crystal & symmetry & method & remark & result \\
\hline
orthorhombic Gd$_5$O$_{12}$Y$_3$(111) surface & I2$_1$2$_1$2$_1$, No. 24 & r2SCAN & with the H2O split & E$_{ads}$(H$_2$O) on a metal or metalloid ion -2.30 eV \\
tetragonal AsNbO$_5$ & P4/n, No. 85 & r2SCANh & - & average volume per atom 12.5 Å3/atom \\